Simulation summary

Pca2₁ ZrO2 with 3.12% Sr on cation sites, compensated by vacancies on 1.56% of O sites (biaxially strained (-1%) (111) film, single Zr31SrO63 SQS, coherent polarization reversal by exchange of the polar and nonpolar spacer layers) was studied in HSE06 on r2SCAN+rVV10 geometries, where its computed energy band gap (at the transition state) equals 5.22 eV.

Within HSE06 on r2SCAN+rVV10 geometries, Hf0.5Zr0.5O2 (Pca2₁) doped with Ce at 6.25% of the cation sublattice ((111) layer biaxially strained by -2%, one Hf15Zr15Ce2O64 quasirandom cell, no configurational averaging) (remark: not checked against measurements) is found to have a computed energy band gap (counting any defect levels) of 4.09 eV.

Pca2₁ HfO2 ((101) film under +2% biaxial strain, lowest of the unconstrained polarization-reversal paths found, 32 f.u. reversed) was studied in HSE06 on r2SCAN+rVV10 geometries, where its computed energy band gap (at the transition state) equals 6.04 eV.

Within HSE06 on r2SCAN+rVV10 geometries, Hf0.5Zr0.5O2 (Pca2₁) doped with Ti at 6.25% of the cation sublattice ((111) film, in-plane biaxial strain +2%, a single quasi-random Hf15Zr15Ti2O64 configuration, best (lowest) unconstrained path found for reversing P in 32 f.u.) is found to have a computed energy band gap (at the transition state) of 4.98 eV.

Within HSE06 on r2SCAN+rVV10 geometries, h-BN-like AlN with 33.3% Sc substitution on the cation sublattice, layers constrained to be planar (in-plane lattice fixed to that of wurtzite (0001) at -3% biaxial strain, one Al32Sc16N48 special quasirandom structure) (remark: this method missed its lab check) is found to have a computed energy band gap (counting any defect levels) of 2.62 eV.

Within HSE06 on r2SCAN+rVV10 geometries, Pca2₁ HfO2 with 6.25% Al on cation sites, compensated by vacancies on 1.56% of O sites ((001) layer biaxially strained by +1%, one Hf30Al2O63 quasirandom cell, no configurational averaging) (remark: not checked against measurements) is found to have a computed energy band gap (counting any defect levels) of 5.34 eV.

wurtzite Al0.75Sc0.25N with 18.8% Mg on the cation sublattice compensated by V_N on 6.25% of N sites (zero stress, one Al27Sc12Mg9N45 special quasirandom structure (SQS)) was studied in r2SCAN+rVV10 (remark: the same calculation in HSE06 missed its lab check), where its computed energy band gap (counting any defect levels) equals 1.39 eV.

Within r²SCAN, vacancy-compensated Ga-doped Hf0.5Zr0.5O2 (monoclinic, P21/c) with 12.5% Ga on cation sites and 3.12% vacancies on O sites (in-plane lattice fixed to the polar phase's (111) plane at 0% biaxial strain, most stable orientation of this phase, one Hf14Zr14Ga4O62 special quasirandom structure) (remark: not checked against measurements; the monoclinic phase is strongly distorted) is found to have a computed energy band gap (counting any defect levels) of 4.18 eV.

AlN (wurtzite), Er content 50% of cation sites (fully relaxed, one Al24Er24N48 SQS, lowest unconstrained polarization switching pathway found for 48 f.u.) was studied in HSE06 on r2SCAN+rVV10 geometries (remark: 4f levels left out), where its computed energy band gap (at the transition state) equals 3.16 eV.

halite-type ZnO with magnesium replacing 58.3% of the host cations (zero stress, one Mg28Zn20O48 special quasirandom structure (SQS)) was studied in HSE06 on r2SCAN+rVV10 geometries (remark: this method missed its lab check), where its computed energy band gap (counting any defect levels) equals 4.33 eV.

Within LDA, wurtzite ZnO with 4.17% Na on the cation sublattice compensated by V_O on 2.08% of O sites (zero stress, one Zn46Na2O47 special quasirandom structure (SQS)) (remark: the same calculation in HSE06 missed its lab check) is found to have a computed energy band gap (counting any defect levels) of 0.77 eV.

Within r²SCAN, wurtzite GaN with La on 4.17% of the cation sites (stress-free, one quasi-random Ga46La2N48 cell) (remark: the same calculation in HSE06 missed its lab check) is found to have a computed energy band gap (counting any defect levels) of 2.19 eV.

Within r2SCAN+rVV10, Pca2₁ Hf0.5Zr0.5O2 with 6.25% Gd on cation sites, compensated by vacancies on 1.56% of O sites ((111) layer biaxially strained by +3%, one Hf15Zr15Gd2O63 quasirandom cell, no configurational averaging) (remark: not checked against measurements; 4f levels left out) is found to have a computed energy band gap (counting any defect levels) of 3.85 eV.

Within r2SCAN+rVV10, a 180° domain wall on the (010) plane of Pca2_1 ZrO2 (with the tetragonal pattern reversed and the polar layers in register, which is locally Pbca, strained across the polar axis by 0% along a and +1.5% along b) (remark: not checked against measurements) is found to have a computed energy band gap (of a single domain, on the supercell's k-mesh) of 4.39 eV, a computed energy band gap (with the walls, on the supercell's k-mesh) of 4.27 eV, a valence band maximum relative to that of a single domain of -0.01 eV and a ΔE_c relative to a single domain of -0.12 eV.

polar orthorhombic (Pca21) ZrO2 with Sc on 12.5% of the cation sites and F on 6.25% of the anion sites (stress-free, one quasi-random Zr28Sc4O60F4 cell) was studied in HSE06 on r2SCAN+rVV10 geometries (remark: not checked against measurements), where its computed energy band gap (counting any defect levels) equals 5.57 eV.

wurtzite Al0.75Sc0.25N with Lu on 2.08% of the cation sites (stress-free, one quasi-random Al35Sc12LuN48 cell) was studied in PBEsol (remark: the same calculation in HSE06 missed its lab check), where its computed energy band gap (counting any defect levels) equals 3.43 eV.

Within HSE06 on r2SCAN+rVV10 geometries, Bernal-stacked bilayer BN in the parallel Ab Bc configuration (P = 1 GPa along the layer normal, ABC notation starting at the bottom, uppercase for anion sites) (remark: not checked against measurements; the conduction edge is a shallow state that may depend on the vacuum's width) is found to have a computed energy band gap of 5.76 eV.

Within DD-PBE0 on r2SCAN+rVV10 geometries, a (100)-oriented TiO2/HfO2 superlattice in the rutile structure (1 and 1 cation planes in turn, stress-free, space group Cmm2) (remark: not checked against measurements) is found to have a computed energy band gap of 4.25 eV.

Within HSE06 on r2SCAN+rVV10 geometries, GaN (wurtzite), Yb content 4.17% of cation sites (zero external stress, single Ga46Yb2N48 SQS cell, concerted ferroelectric switching via layered hexagonal geometry) (remark: 4f levels left out) is found to have a computed energy band gap (at the transition state) of 2.66 eV.

Within HSE06 on r2SCAN+rVV10 geometries, a rock-salt MgO supercell with 1 of its 16 Mg atoms replaced by Be ((001) layer biaxially strained by 0%, R3m space group) (remark: not checked against measurements) is found to have a computed energy band gap of 6.52 eV.

Within PBEsol, Hf0.5Zr0.5O2 (Pca2₁) doped with Si at 6.25% of the cation sublattice ((111) layer biaxially strained by 0%, one Hf15Zr15Si2O64 quasirandom cell, no configurational averaging) (remark: not checked against measurements) is found to have a computed energy band gap (counting any defect levels) of 3.94 eV.

Within r2SCAN+rVV10, HfO2 (Pbcn, SG 60) with bismuth at 6.25% of cation sites, charge neutrality being kept by oxygen vacancies at 1.56% of oxygen sites (zero stress, one Hf30Bi2O63 special quasirandom structure (SQS)) (remark: not checked against measurements) is found to have a computed energy band gap (counting any defect levels) of 3.40 eV.

t-phase (P42/nmc) Hf0.5Zr0.5O2 with Gd and Ti dopants on 12.5% and 6.25% of the cation sites and compensating vacancies on 3.12% of the O sublattice (zero stress, one Hf13Zr13Gd4Ti2O62 special quasirandom structure (SQS)) was studied in HSE06 on r2SCAN+rVV10 geometries (remark: not checked against measurements; the tetragonal cell is distorted, and is tetragonal only on average; 4f levels left out), where its computed energy band gap (counting any defect levels) equals 5.06 eV.

rutile-phase TiO2 with 4 substitutional Hf on the Ti sublattice per 8-formula-unit supercell (one special quasirandom structure, stress-free, monoclinic Cm) was studied in DD-PBE0 on r2SCAN+rVV10 geometries (remark: not checked against measurements), where its computed energy band gap equals 3.94 eV.